DFT results

Within RPBE, a near-interface dangling-bond defect on a C atom bonded to three Si atoms, in SiO2 on the polar (0001)/(000-1) surfaces of 4H-SiC (0.8 Å into the 4H-SiC from interface 2, the C face, (000-1), of 4H-SiC against SiO2, total charge 0, reaction: C-H + NH3 → C-NH2 + H2) (remark: one path at one site in one model; not checked against measurements) is found to have an EIS − [E(neutral passivated site) + E(NH3, gas)] of 1.01 eV, a relative energy of the transition structure (zero: neutral passivated defect alone + gaseous NH3) of 5.69 eV and an E_final − [E(isolated neutral passivated site) + E(NH3, gas)] of 2.63 eV.